In the lab, AlCu (η2, C2/m) shows a formation enthalpy of -39.9 kJ/mol. When AlCu (space group R-3m, no. 166) is calculated with DFT-PBEsol, the formation energy from the elements is -0.12 eV/atom.
When ScCdInO4 (space group Imma) (+3% uniaxial strain along [100]) is calculated with DFT (LDA), the hole effective mass (harmonic mean over directions) is 1.880 m_0.